La3Cu3P4 (space group I-43d)
functional: DFT (PBEsol)
shear modulus G: 50 GPa
elastic modulus (E): 128 GPa

tetragonal Cs2PtSe16 (space group P-4b2)
functional: r2SCAN+rVV10
shear modulus G: 10 GPa
elastic modulus (E): 26 GPa

hexagonal ordered Ta0.5Nb0.5N (space group P-6m2)
functional: DFT (r2SCAN)
shear modulus G: 236 GPa
elastic modulus (E): 576 GPa

Ac2Hf2O5S2 (space group I4/mmm)
functional: DFT (r2SCAN)
shear modulus G: 56 GPa
elastic modulus (E): 145 GPa

HfTiCuAl5 (space group Pmm2)
functional: DFT (r2SCAN)
shear modulus G: 89 GPa
elastic modulus (E): 215 GPa

Li2Ti5N6 (space group R-3m)
functional: DFT (PBEsol)
shear modulus G: 154 GPa
elastic modulus (E): 363 GPa

hexagonal RaTcO3 (space group P63/mmc)
functional: DFT (r2SCAN)
shear modulus G: 65 GPa
elastic modulus (E): 163 GPa

rhombohedral NiMn(BO3)2 (space group R-3)
functional: r2SCAN+U
shear modulus G: 110 GPa
elastic modulus (E): 274 GPa